With HSE, we obtain for a (110) surface slab of AuCu2Zn (thickness ≈ 9 Å, indexed as {101} in the underlying tetragonal cell, Ag substituted for the outermost Au) (remark: doubtful) a density of electronic states g(E) within roughly 0.2 eV on either side of the Fermi level of 0.244 states/eV per atom. Calculations on the (0001) surface of Ni3Ge2 in R-3m (12.2 Å film) with HISS yield a calculated bandgap of 0.0 eV. With HSE06+D3, we obtain for a 2D sheet of CaFAt in P4/nmm (3 ML) a calculated bandgap of 4.0 eV. With r²SCAN, we obtain for a neutral Sc-on-Rh antisite (site 2 of 2) in LaSc5Rh4 in P4/mmm (40-atom cell, from the pure elements) an energy of formation of 3.2 eV. Calculations on Sb2VO5 in P-1 with HSE yield a calculated energy of the lowest unoccupied state relative to the highest occupied state of 3.204 eV and a maximum local spin moment of 1.017 Bohr magnetons. With HSE, we obtain for Cd2AlGaAs2S2 in Pm a calculated bandgap of 1.7 eV. Calculations on a neutral Pd vacancy in Y5Pd2Ag in Fmmm (32-atom cell, from the pure elements) with optB88-vdW (remark: doubtful: it includes the strain energy of another functional's geometry) yield an energy of formation of 2.7 eV. With GGA-PBEsol, we obtain for a (11-20) surface slab of CeAgGe (roughly 9 Å in thickness, outermost Ce sites occupied by Nd) a maximum local spin moment of 3.384 Bohr magnetons.